Formula; Symmetry; Functional; Result
orthorhombic Li3AgS2; Ibam; r2SCAN; "EFG tensor eigenvalue V_zz for Ag -22.2 ×10²¹ V/m²; EFG asymmetry (Ag) 0.25; EFG tensor eigenvalue V_zz for S 6.00 ×10²¹ V/m²; EFG asymmetry (S) 0.15; S NQCC (absolute value) 10.1 MHz; highest nuclear quadrupole resonance frequency of sulfur 5.06 MHz"
orthorhombic ErRhSi; Pnma; r2SCAN; "EFG tensor eigenvalue V_zz for Rh 5.08 ×10²¹ V/m²; EFG asymmetry (Rh) 0.46; EFG tensor eigenvalue V_zz for Si 1.66 ×10²¹ V/m²; EFG asymmetry (Si) 0.12"
rhombohedral Tl4Y3BiTe8; R-3m; r²SCAN+rVV10; "EFG tensor eigenvalue V_zz for Y 0.192 ×10²¹ V/m²; EFG asymmetry (Y) 0.21; EFG tensor eigenvalue V_zz for Bi -8.74 ×10²¹ V/m²; EFG asymmetry (Bi) 0.00; Bi NQCC (absolute value) 89.2 MHz; highest nuclear quadrupole resonance frequency of bismuth 14.9 MHz"
hexagonal Pd2Sn; P63/mmc; r2SCAN; "EFG tensor eigenvalue V_zz for Sn 12.7 ×10²¹ V/m²; EFG asymmetry (Sn) 0.00"
orthorhombic YReB4; Pbam; r2SCAN; "EFG tensor eigenvalue V_zz for Y -3.39 ×10²¹ V/m²; EFG asymmetry (Y) 0.92; EFG tensor eigenvalue V_zz for Re 9.45 ×10²¹ V/m²; EFG asymmetry (Re) 0.47; Re NQCC (absolute value) 443 MHz; highest nuclear quadrupole resonance frequency of rhenium 128 MHz"
triclinic C28H20N2; P-1; r²SCAN+rVV10; "EFG tensor eigenvalue V_zz for N -9.69 ×10²¹ V/m²; EFG asymmetry (N) 0.32; N NQCC (absolute value) 4.79 MHz; highest nuclear quadrupole resonance frequency of nitrogen 3.97 MHz"
orthorhombic Y4SiSe3; Cmmm; r2SCAN; "EFG tensor eigenvalue V_zz for Si 0.21 ×10²¹ V/m²; EFG asymmetry (Si) 0.16"
tetragonal MgPtIn5; P4/mmm; r2SCAN; "EFG tensor eigenvalue V_zz for Mg 0.72 ×10²¹ V/m²; EFG asymmetry (Mg) 0.00; Mg NQCC (absolute value) 3.44 MHz; highest nuclear quadrupole resonance frequency of magnesium 1.03 MHz"
monoclinic Ca2Rh2Ge; C2/c; r2SCAN; "EFG tensor eigenvalue V_zz for Ca 3.78 ×10²¹ V/m²; EFG asymmetry (Ca) 0.89; Ca NQCC (absolute value) 3.72 MHz; highest nuclear quadrupole resonance frequency of calcium 0.730 MHz; EFG tensor eigenvalue V_zz for Rh -10.1 ×10²¹ V/m²; EFG asymmetry (Rh) 0.24"
rhombohedral CaCu4Ge2; R-3m; r2SCAN; "EFG tensor eigenvalue V_zz for Ca -0.61 ×10²¹ V/m²; EFG asymmetry (Ca) 0.00; Ca NQCC (absolute value) 0.603 MHz; highest nuclear quadrupole resonance frequency of calcium 0.129 MHz; EFG tensor eigenvalue V_zz for Ge -5.22 ×10²¹ V/m²; EFG asymmetry (Ge) 0.00"
monoclinic Mg2Au3Zn4; C2/m; r2SCAN; "EFG tensor eigenvalue V_zz for Mg 1.54 ×10²¹ V/m²; EFG asymmetry (Mg) 0.02; Mg NQCC (absolute value) 7.41 MHz; highest nuclear quadrupole resonance frequency of magnesium 2.22 MHz"
tetragonal Hf2TaPd; P4/mmm; r2SCAN; "EFG tensor eigenvalue V_zz for Hf 3.04 ×10²¹ V/m²; EFG asymmetry (Hf) 0.00; Hf NQCC (absolute value) 248 MHz; highest nuclear quadrupole resonance frequency of hafnium 53.1 MHz; EFG tensor eigenvalue V_zz for Ta 28.0 ×10²¹ V/m²; EFG asymmetry (Ta) 0.00"
cubic Y4CrGa12; Im-3m; r2SCAN; "EFG tensor eigenvalue V_zz for Y 2.64 ×10²¹ V/m²; EFG asymmetry (Y) 0.00; EFG tensor eigenvalue V_zz for Cr 0.00 ×10²¹ V/m²"
trigonal LiCaPO4; P31c; r2SCAN; "EFG tensor eigenvalue V_zz for Li -0.148 ×10²¹ V/m²; EFG asymmetry (Li) 0.72; Li NQCC (absolute value) 0.143 MHz; highest nuclear quadrupole resonance frequency of lithium 0.078 MHz; EFG tensor eigenvalue V_zz for Ca -2.48 ×10²¹ V/m²; EFG asymmetry (Ca) 0.66"
triclinic BaSr2CuF8; P-1; r²SCAN+U; "EFG tensor eigenvalue V_zz for Ba 8.00 ×10²¹ V/m²; EFG asymmetry (Ba) 0.47; Ba NQCC (absolute value) 45.6 MHz; highest nuclear quadrupole resonance frequency of barium 23.7 MHz; EFG tensor eigenvalue V_zz for Sr -4.01 ×10²¹ V/m²; EFG asymmetry (Sr) 0.34"
orthorhombic Tl4CrI6; Cccm; r²SCAN+U+rVV10; "EFG tensor eigenvalue V_zz for Cr -5.43 ×10²¹ V/m²; EFG asymmetry (Cr) 0.22; Cr NQCC (absolute value) 19.7 MHz; highest nuclear quadrupole resonance frequency of chromium 9.92 MHz"
monoclinic Bi2PdZrO6; C2; r2SCAN; "EFG tensor eigenvalue V_zz for Bi 20.1 ×10²¹ V/m²; EFG asymmetry (Bi) 0.85; Bi NQCC (absolute value) 205 MHz; highest nuclear quadrupole resonance frequency of bismuth 32.0 MHz; EFG tensor eigenvalue V_zz for Zr -7.04 ×10²¹ V/m²; EFG asymmetry (Zr) 0.87"
CrB-type LaGa; Cmcm; r2SCAN; "EFG tensor eigenvalue V_zz for La -1.62 ×10²¹ V/m²; EFG asymmetry (La) 0.85; La NQCC (absolute value) 8.07 MHz; highest nuclear quadrupole resonance frequency of lanthanum 1.60 MHz; EFG tensor eigenvalue V_zz for Ga -2.66 ×10²¹ V/m²; EFG asymmetry (Ga) 0.80"
PbCu2SiS4; P3221; r2SCAN; "EFG tensor eigenvalue V_zz for Si 0.54 ×10²¹ V/m²; EFG asymmetry (Si) 0.92"
monoclinic C5H5Ag2Cl2NS; P21/c; r²SCAN+rVV10; "EFG tensor eigenvalue V_zz for N -2.43 ×10²¹ V/m²; EFG asymmetry (N) 0.95; N NQCC (absolute value) 1.20 MHz; highest nuclear quadrupole resonance frequency of nitrogen 1.19 MHz; EFG tensor eigenvalue V_zz for S 16.4 ×10²¹ V/m²; EFG asymmetry (S) 0.29"
Ba2NiAs2; C2/m; r²SCAN+rVV10; "EFG tensor eigenvalue V_zz for Ni 2.02 ×10²¹ V/m²; EFG asymmetry (Ni) 0.09; Ni NQCC (absolute value) 7.90 MHz; highest nuclear quadrupole resonance frequency of nickel 3.95 MHz"
orthorhombic Ti5NbRh6; Immm; r2SCAN; "EFG tensor eigenvalue V_zz for Nb 4.86 ×10²¹ V/m²; EFG asymmetry (Nb) 0.64; Nb NQCC (absolute value) 37.6 MHz; highest nuclear quadrupole resonance frequency of niobium 6.05 MHz"
monoclinic C5H6BrClN4; C2/c; r²SCAN+rVV10; "EFG tensor eigenvalue V_zz for Br 78.9 ×10²¹ V/m²; EFG asymmetry (Br) 0.03; Br NQCC (absolute value) 589 MHz; highest nuclear quadrupole resonance frequency of bromine 294 MHz; EFG tensor eigenvalue V_zz for Cl 34.7 ×10²¹ V/m²; EFG asymmetry (Cl) 0.17"
Cs2CdBr2F2; I4/mmm; r²SCAN+rVV10; "EFG tensor eigenvalue V_zz for Cs 5.45 ×10²¹ V/m²; EFG asymmetry (Cs) 0.00; Cs NQCC (absolute value) 0.452 MHz; highest nuclear quadrupole resonance frequency of cesium 0.097 MHz; EFG tensor eigenvalue V_zz for Cd -9.03 ×10²¹ V/m²; EFG asymmetry (Cd) 0.00"